[TASK] rhombohedral PtS2 [No. 166], isolated sheet, 1 layer: electron affinity = 4.28 eV
[DFT-LDA] orthorhombic CdTe [No. 62], (110) facet, 7.9 Å film: electron affinity = 4.17 eV; vs experiment: CdTe (zinc blende, F-43m): electron affinity 4.28 eV (300 K)
[HSE] tetragonal Cs3O4Ta [No. 121], (100) facet, 15.3 Å film: electron affinity = 1.56 eV
[DFT-LDA] CsTlF2 [C2/m], (001) surface, 16.2 Å film: electron affinity = 2.03 eV